DFT results

hexagonal Ba1 Ga3 Rh2 (space group P6/mmm, hexagonal); DFT-PBEsol; bulk modulus 98 GPa
Rh4GaAlSn2 (space group Pmmm); DFT-HSE06; atomic volume 15.1 A^3/atom
orthorhombic In6 S1 Sb2 Se3 (space group Amm2, orthorhombic); PET-OMAD-S (machine-learned potential) (remark: doubtful: the cell and its end members may not have kept one structure); enthalpy of mixing ΔH_mix from the I4/mmm end members In3SbSe2 and In3SbS2 1.158 meV/atom
trigonal zinc selenide (space group P3m1, trigonal); RS-DDH; calculated smallest valence-to-conduction band gap at the same k-point 2.376 eV; vs observed: ZnSe (cubic, F-43m): band gap = 2.8 eV
CrFe5Pd4 (space group Cmmm); DFT-PBEsol (remark: doubtful); avg. distance from Fe to its 8 NNs 2.502 Å
Cd4BeSeTe4 (space group I-4m2); DFT-r2SCAN; formation enthalpy -0.54 eV/atom
rhombohedral titanium tin carbide (space group R3m, rhombohedral), lattice fixed to that of Ti2GaC; PET-OMat-S (machine-learned potential) (remark: without LO-TO splitting); highest optical phonon frequency at Γ 668 cm-1
cubic Rh1 V2 (space group Fd-3m, cubic); DFT-PBEsol; density of states N(E) averaged over approximately EF ± 0.2 eV 0.521 states/eV per atom; GH 92.78 GPa; modulus of elasticity (Hill average) 244.8 GPa; elastic stiffness coefficient c11 313.5 GPa; elastic stiffness coefficient c12 181.9 GPa; elastic stiffness coefficient c44 116.8 GPa